First-principles data

Within RPBE//r2SCAN+rVV10, the reaction O-InMe2* + O3 → O-InMe(CH2-OOOH)* (oxidant's insertion; following O-H* + InMe3 → O-InMe2* + CH4; the grafted In is bonded to one O and one OH of the surface) on α-cristobalite SiO2(101) with single silanols (one OH per surface Si) at 4.9 per nm² (1.63 nm² cell) (remark: not checked against measurements; an electron probably moves on adsorption; one determinant describes ozone poorly; the surface has already gained unpaired spins) is found to have an Ea (relative to the adsorbed state) of 0.66 eV and an energetic span δE, max(Ej − Ei) with state j after state i of 0.87 eV.
The etch step (*Si)GeH(OH)2 + HF(g) → *SiH + GeHF(OH)2(g) (HF breaking the last Ge-Si back bond) on (111) surface of silicon with one H atop every top-layer Si atom (1.15 nm² cell) was studied in HSE06-D3(BJ)//r2SCAN+rVV10 (remark: r2SCAN+rVV10 missed its lab check on barriers), where its activation energy Ea, referenced to the adsorbed state equals 2.09 eV, its transition-state energy relative to the separated reactants equals 1.58 eV and its backward barrier from the adsorbed product state equals 1.89 eV.
The reaction GeH3* → GeH2* + H* (decomposition of an adsorbed fragment; the group's H moves to a surface Ge atom that is three or more bonds from its site, and its Ge atom bonds to a surface Ge atom that is two bonds from its site) at the two atoms of one dimer (Ge-GeH3 and Ge-H) on (001)-(2×1) surface of Si with a Ge surface layer one atom thick, clean away from the reaction site (2.36 nm² cell) was studied in HSE06-D3(BJ)//r2SCAN+rVV10 (remark: r2SCAN+rVV10 missed its lab check on barriers; a state with two lone dangling bonds may have a lower, spin-polarized form), where its ΔE‡ equals 1.18 eV and its reverse reaction barrier equals 1.16 eV.
Within rev-vdW-DF2//r2SCAN+rVV10, the reaction OH* + aniline → NHPh* + H2O on β-Si3N4(0001) surface terminated with 6.0 OH nm⁻² and 6.0 NH nm⁻² (1.50 nm² cell) (remark: r2SCAN+rVV10 missed its lab check on barriers; the slab has a lower form) is found to have an activation energy Ea referenced to the adsorbed state of 2.48 eV and a transition-state energy relative to the separated reactants of 1.78 eV.